Crystal; Symmetry; Functional; Incompressibility [GPa]
W3Ge; No. 123; r2SCAN; 264
Ca3Mg2RuO3; P4/nmm; r2SCAN+rVV10; 107
Ag2CdSiTe2Se2; C2; r2SCAN+rVV10; 45
TaW4C5; P63/mmc; r2SCAN; 384
Sc7IrMo8O32; No. 3; r2SCAN+U; 180
Rb2HgCd2Te4; No. 72; r2SCAN+rVV10; 20
SiH; No. 164; r2SCAN+rVV10; 25
Ac2TeSe2; No. 122; r2SCAN; 47